DFT results

r2SCAN+U predicts that YTiF6 (Immm) has a hole effective mass along the c axis of 10 m0, a mh* along a of 19 m0 and a hole mass along the b-axis of 20 m0.

r2SCAN+U predicts that Na3Y2MnO6 (C2/m) has a m*h (∥ [101]) of 2.4 m0, a hole mass along the b-axis of 10 m0 and a m*h (∥ [10−1]) of 16 m0.

r2SCAN+rVV10 predicts that KYCuBr6 (C2) has a hole mass along the b-axis of 16 m0 and an effective hole mass along a direction 12° from the a axis of 20 m0.

r2SCAN+U predicts that Fe2OF3 (Amm2) has a mh* along a of 2.6 m0.

r2SCAN+rVV10 predicts that C22H32N2O5 (P1) has a mh* along a of 2.2 m0.

DFT-r2SCAN gives ZrTiO4 (I41/a) an effective hole mass parallel to the ab plane of 1.9 m0 and a hole effective mass along the c axis of 4.0 m0.

DFT-r2SCAN predicts that CsK2ScF6 (P2_1/c) has a mh* (2° from c*) of 10 m0 and a hole mass along the b-axis of 40 m0.

DFT-r2SCAN predicts that CrMn2Si6 (C222) has a hole mass along the b-axis of 1.2 m0, a mh* along a of 2.0 m0 and a hole effective mass along the c axis of 8.8 m0.

r2SCAN+rVV10 gives Cs3Sm2TbTe6 (C2/m) a hole mass along the b-axis of 0.38 m0, a mh* along a of 0.38 m0 and an out-of-plane hole effective mass (⊥ ab) of 2.6 m0.

r2SCAN+rVV10 predicts that Pb4AtBr7 (P3m1) has an effective hole mass parallel to the ab plane of 3.0 m0.

DFT-r2SCAN gives MgRhAsO6 (P-31c) an effective hole mass parallel to the ab plane of 0.90 m0 and a hole effective mass along the c axis of 26 m0.

DFT-r2SCAN gives KLi4AlO4 (P2_1/c) a mh* (8° from c*) of 3.9 m0 and an effective hole mass along a direction 8° from the a axis of 5.5 m0.

DFT-r2SCAN gives BiSc3(BO3)4 (R32) an effective hole mass parallel to the ab plane of 3.0 m0 and a hole effective mass along the c axis of 9.7 m0.

DFT-r2SCAN predicts that Y2SnF8 (C2/m) has a mh* along a of 4.7 m0, a hole mass along the b-axis of 4.7 m0 and an out-of-plane hole effective mass (⊥ ab) of 20 m0.

DFT-r2SCAN gives TlMnPaO6 (P312) an effective hole mass parallel to the ab plane of 7.4 m0 and a hole effective mass along the c axis of 2.5 m0.

r2SCAN+rVV10 gives Na2MgZr2Se6 (C2/m) a hole mass along the b-axis of 0.41 m0, a mh* along a of 0.41 m0 and an out-of-plane hole effective mass (⊥ ab) of 6.8 m0.

r2SCAN+rVV10 predicts that FrAt2 (C2/m) has a m*h (∥ [101]) of 0.068 m0 and a hole mass along the b-axis of 25 m0.

DFT-r2SCAN predicts that SrAl2H8 (C2/m) has a hole mass along the b-axis of 0.82 m0, a m*h (22° off [10−1]) of 1.1 m0 and a m*h (28° off [101]) of 1.7 m0.

DFT-r2SCAN predicts that MgRuTaO6 (P4_2nm) has an effective hole mass parallel to the ab plane of 3.0 m0 and a hole effective mass along the c axis of 4.3 m0.

r2SCAN+rVV10 predicts that Cs3Tb2DyS6 (C2/m) has a hole mass along the b-axis of 0.70 m0, a mh* along a of 0.70 m0 and an out-of-plane hole effective mass (⊥ ab) of 4.8 m0.

DFT-r2SCAN predicts that La2MgTcO6 (C2/m) has a m* of holes at 6° from the normal to (100) of 2.6 m0, a hole effective mass mh* at 6° from [001] of 5.5 m0 and a hole mass along the b-axis of 5.8 m0.

r2SCAN+U+rVV10 gives Sr2VCl6 (P2_1/c) a hole effective mass mh* at 10° from [001] of 6.7 m0, a hole mass along the b-axis of 9.0 m0 and a m* of holes at 10° from the normal to (100) of 28 m0.

DFT-r2SCAN gives RbTlF2 (Pmc2_1) a mh* along a of 0.66 m0, a hole mass along the b-axis of 0.72 m0 and a hole effective mass along the c axis of 0.99 m0.

r2SCAN+rVV10 gives Tl3Tb2DyTe6 (C2/m) an out-of-plane hole effective mass (⊥ ab) of 0.16 m0, a mh* along a of 0.27 m0 and a hole mass along the b-axis of 0.27 m0.